1. monoclinic SnPbC₃Si₃ (space group #6): PBEsol average bond length from C to its 4 closest atoms 2.085 Å